Computed values

## trigonal SrRuFeO6 (space group P-31c), -1.5% biaxial strain in the (0001) plane
DFT-PBEsol results
remark: doubtful
calculated Eg: 0.00 eV

## orthorhombic BaSe2Mo2O11 (space group Cmc2_1), +2.25% biaxial strain in the (010) plane, other dimensions held
HSE06@PBE results
calculated Eg: 4.21 eV

## 3R-LaCuO2, +1.6% biaxial strain in the (10-10) plane
PBEsol+D3(BJ)-ATM results
calculated Eg: 2.41 eV

## tetragonal Cs2Lu2Bi2S (space group I4/mmm), +0.8% uniaxial strain along [100]
hybrid DFT (HSE06) results
calculated Eg: 0.00 eV